First-principles data

Ti_Cu at the θ-CuAl2(001)/TiN(001) CSL interface with Al termination of the θ-CuAl2, minimum-energy site, areal solute density 1/0.72 nm⁻², commensurate 1:4 surface cells, θ = 0°, ε(TiN) = 0.3%, 0.3% | r2SCAN (remark: an idealized interface, with no sites tried inside the TiN) | distance between the titanium solute and its closest copper neighbor: 2.47 Å | distance between the titanium solute and its closest aluminum neighbor: 2.56 Å | nearest Ti neighbor distance of the Ti solute: 3.35 Å | Bader charge of the titanium solute: 0.61 e | Hirshfeld magnetic moment on the Ti solute atom: 0.00 μ_B | Voronoi volume of the Ti solute: 14.1 Å^3